* a-In–Ga–Zn–O with cation ratio In:Ga:Zn = 2:1:1, O atom (of those within 4 Å) whose 1s level changes most at an O vacancy (charge +2): r2SCAN with a full core hole (remark: such values missed their lab check; a learned potential made the glass; some sites aren't minima in HSE06; some sites include a lasting rearrangement of the glass) O K-edge XANES centroid energy (max. of 16 sites, range 528–548 eV, broadening 1 eV, calibrated to the expt. ZnO peak) 539.03 eV, 1-standard-deviation spread in the center of gravity of the O K-edge absorption spectrum over 16 sites 0.31 eV, E_onset(defect) − E_onset(defect-free) for the O K edge of the same atom, averaged over 16 sites -0.13 eV, change in onset energy of an atom's O K-edge absorption on introducing the defect, lowest of 16 sites -1.05 eV, chemical shift of the O K absorption edge onset relative to the same atom with no defect (top of the range over 16 sites) 0.41 eV, standard deviation (1σ) of the O K-edge absorption onset shift over 16 sites 0.38 eV
* a-In–Ga–Zn–O with cation ratio In:Ga:Zn = 3:1:2, O atom (of those within 4 Å) whose 1s level changes most at an O vacancy (charge 0): LAK with a full core hole on r2SCAN geometries (remark: such values missed their lab check; a learned potential made the glass; some sites may ionize in a larger cell; some sites include a lasting rearrangement of the glass) O K-edge XANES centroid energy (max. of 14 sites, range 528–548 eV, broadening 1 eV, calibrated to the expt. ZnO peak) 538.98 eV, 1-standard-deviation spread in the center of gravity of the O K-edge absorption spectrum over 14 sites 0.24 eV, E_onset(defect) − E_onset(defect-free) for the O K edge of the same atom, averaged over 14 sites -0.24 eV, change in onset energy of an atom's O K-edge absorption on introducing the defect, lowest of 14 sites -0.73 eV, chemical shift of the O K absorption edge onset relative to the same atom with no defect (top of the range over 14 sites) 0.06 eV, standard deviation (1σ) of the O K-edge absorption onset shift over 14 sites 0.23 eV
* amorphous-phase Ga2O3, O atom (of those within 4 Å) whose 1s level changes most at an O vacancy (charge +2): r2SCAN with a full core hole (remark: such values missed their lab check; a learned potential made the glass; some sites aren't minima in HSE06; some sites include a lasting rearrangement of the glass) O K-edge XANES centroid energy (max. of 16 sites, range 528–548 eV, broadening 1 eV, calibrated to the expt. ZnO peak) 539.14 eV, 1-standard-deviation spread in the center of gravity of the O K-edge absorption spectrum over 16 sites 0.19 eV, E_onset(defect) − E_onset(defect-free) for the O K edge of the same atom, averaged over 16 sites 0.07 eV, change in onset energy of an atom's O K-edge absorption on introducing the defect, lowest of 16 sites -0.41 eV, chemical shift of the O K absorption edge onset relative to the same atom with no defect (top of the range over 16 sites) 0.65 eV, standard deviation (1σ) of the O K-edge absorption onset shift over 16 sites 0.35 eV
* a-In–Ga–Zn–O with cation ratio In:Ga:Zn = 1:3:6, hydroxyl's O at interstitial H (charge +1): r2SCAN with a full core hole (remark: such values missed their lab check; a learned potential made the glass; some sites aren't minima in HSE06; some sites include a lasting rearrangement of the glass) average centre of mass of the K-edge X-ray absorption spectra of the 3 oxygen atoms bound to 1 In and 2 Zn, taken between 528 and 548 eV with 1 eV broadening on an energy axis calibrated to the measured ZnO peak 539.46 eV, normalized first moment of the O K-edge absorption spectrum over 528–548 eV (1 eV broadening, calibrated to the measured ZnO peak, 3-site average for O bound to 3 Zn) 539.47 eV, E_onset(defect) − E_onset(defect-free) for the O K edge of the same atom, averaged over 15 sites 1.78 eV, change in onset energy of an atom's O K-edge absorption on introducing the defect, lowest of 15 sites 0.83 eV, chemical shift of the O K absorption edge onset relative to the same atom with no defect (top of the range over 15 sites) 2.21 eV, standard deviation (1σ) of the O K-edge absorption onset shift over 15 sites 0.44 eV